{"formula": "orthorhombic GeS", "sg": "Pnma", "xc": "strained cells' levels (r2SCAN, without spin-orbit coupling)", "valence-band deformation potential [eV]": 2.0}
{"formula": "skutterudite Ir₂S₃Sn₃", "xc": "strained cells' levels (r2SCAN, without spin-orbit coupling)", "valence-band deformation potential [eV]": 3.2}